{"formula": "rhombohedral NbCuO₃", "sg": "No. 148", "xc": "GGA-PBEsol", "lowest optical phonon at the zone centre (negative if imaginary) [cm⁻¹]": 73.35}
{"formula": "tetragonal PtY₂N₂", "sg": "No. 139", "xc": "GGA-PBEsol", "lowest optical phonon at the zone centre (negative if imaginary) [cm⁻¹]": 113.0}
{"formula": "cubic Sn₃Rh₄Nb₄Sb", "sg": "No. 215", "case": "-0.5% (111) biaxial strain", "xc": "PET-OMat-S (machine-learned potential)", "lowest optical phonon at the zone centre (negative if imaginary) [cm⁻¹]": 93.92}
{"formula": "Cu2HgCl2Br2", "sg": "C2", "xc": "PET-OMAD-S+D3(BJ) (machine-learned potential)", "lowest optical phonon at the zone centre (negative if imaginary) [cm⁻¹]": 27.34}
{"formula": "NbCoMo4", "sg": "Cmm2", "xc": "SevenNet-l3i5 (machine-learned potential)", "lowest optical phonon at the zone centre (negative if imaginary) [cm⁻¹]": 49.55}
{"formula": "Hf5Zn", "sg": "P-62m", "xc": "GGA-PBEsol", "lowest optical phonon at the zone centre (negative if imaginary) [cm⁻¹]": 68.85}
{"formula": "Cd4SSe2Te", "sg": "P-4m2", "case": "at 6 GPa", "xc": "Stillinger-Weber (force field)", "lowest optical phonon at the zone centre (negative if imaginary) [cm⁻¹]": 63.69}
{"formula": "HfZrGe2O8", "sg": "Cmmm", "xc": "PET-MAD-S 1.6 (machine-learned potential)", "lowest optical phonon at the zone centre (negative if imaginary) [cm⁻¹]": 81.92}
{"formula": "Zr2MoAu", "sg": "Fm-3m", "case": "+3% biaxial strain in the (001) plane", "xc": "PET-OMat-S (machine-learned potential)", "lowest optical phonon at the zone centre (negative if imaginary) [cm⁻¹]": 112.0}
{"formula": "orthorhombic ScSeCl", "sg": "No. 59", "xc": "SevenNet-l3i5+D3(BJ) (machine-learned potential)", "lowest optical phonon at the zone centre (negative if imaginary) [cm⁻¹]": 66.34}
{"formula": "double perovskite ScBa₂SbO₆", "case": "+1.5% (001) biaxial strain", "xc": "N12", "lowest optical phonon at the zone centre (negative if imaginary) [cm⁻¹]": 95.43, "mean electronic relative permittivity": 4.407, "long-wavelength refractive index (mean over directions)": 2.099, "birefringence (extraordinary less ordinary index)": 0.006}
{"formula": "tetragonal ordered Fe₃Al₀.₅Ga₀.₅Si₂", "sg": "No. 139", "case": "ε_[001] = -1.5%, uniaxial", "xc": "PET-MAD-S 1.6 (machine-learned potential)", "lowest optical phonon at the zone centre (negative if imaginary) [cm⁻¹]": 163.6}
{"formula": "cubic Ba₄As", "sg": "No. 221", "xc": "HSE", "lowest optical phonon at the zone centre (negative if imaginary) [cm⁻¹]": 33.51}
{"formula": "monoclinic Ti₃TaCN", "sg": "No. 8", "xc": "PET-OMat-S (machine-learned potential)", "lowest optical phonon at the zone centre (negative if imaginary) [cm⁻¹]": 157.1}
{"formula": "tetragonal Ru₅Ag₂", "sg": "No. 139", "xc": "MACE-MPA-0 (machine-learned potential)", "lowest optical phonon at the zone centre (negative if imaginary) [cm⁻¹]": 61.73}
{"formula": "rhombohedral ordered HgS₀.₅Se₀.₅", "sg": "No. 160", "xc": "GGA-PBEsol", "lowest optical phonon at the zone centre (negative if imaginary) [cm⁻¹]": 21.96, "mean lattice thermal conductivity at 300 K [W/(m K)]": 1.032, "lattice thermal conductivity across the c axis at 300 K [W/(m K)]": 1.018, "mean lattice thermal conductivity at 300 K with a single isotope of each element [W/(m K)]": 1.035}
{"formula": "tetragonal Zn₂Ba₂AsSbF₂", "sg": "No. 99", "case": "ε_[100] = -1%, uniaxial", "xc": "GAM", "remark": "doubtful: the k-mesh, or the interpolation on it, may be too coarse", "lowest optical phonon at the zone centre (negative if imaginary) [cm⁻¹]": -30.21}
{"formula": "HgZn2CdSSe3", "sg": "Cm", "case": "-0.75% biaxial strain in the (001) plane", "xc": "PET-OMat-S (machine-learned potential)", "lowest optical phonon at the zone centre (negative if imaginary) [cm⁻¹]": 26.50}
{"formula": "TiIr2In", "sg": "I4/mmm", "xc": "PET-OMAD-S (machine-learned potential)", "lowest optical phonon at the zone centre (negative if imaginary) [cm⁻¹]": 125.6}
{"formula": "orthorhombic ordered Rb₀.₅Li₀.₅HI₂", "sg": "No. 23", "xc": "GGA-PBEsol", "lowest optical phonon at the zone centre (negative if imaginary) [cm⁻¹]": 22.16, "mean electronic relative permittivity": 3.634, "long-wavelength refractive index (mean over directions)": 1.906}
{"formula": "rhombohedral SnPbLi₂Cl₆", "sg": "No. 146", "xc": "r²SCAN", "lowest optical phonon at the zone centre (negative if imaginary) [cm⁻¹]": 51.17, "mean electronic relative permittivity": 3.672, "long-wavelength refractive index (mean over directions)": 1.916, "birefringence (extraordinary less ordinary index)": -0.022}
{"formula": "rhombohedral SnPbTe₂", "sg": "No. 160", "case": "under uniaxial strain of +2.4% in the [1-100] direction, other dimensions fixed", "xc": "r²SCAN", "lowest optical phonon at the zone centre (negative if imaginary) [cm⁻¹]": 35.30}
{"formula": "CuAu-I Ga₀.₅Al₀.₅As", "case": "pressure: 4 GPa", "xc": "GGA-PBEsol", "lowest optical phonon at the zone centre (negative if imaginary) [cm⁻¹]": 75.03, "mean lattice thermal conductivity at 300 K [W/(m K)]": 38.16, "lattice thermal conductivity across the c axis at 300 K [W/(m K)]": 38.66, "mean lattice thermal conductivity at 300 K with a single isotope of each element [W/(m K)]": 38.65, "experimental value": "Ga0.5Al0.5As (alloy, F-43m) at ambient pressure: thermal conductivity = 11 W/(m K) (alloy)"}
{"formula": "trigonal VTi₃C₂Si₂", "sg": "No. 156", "xc": "HSE", "lowest optical phonon at the zone centre (negative if imaginary) [cm⁻¹]": 126.2}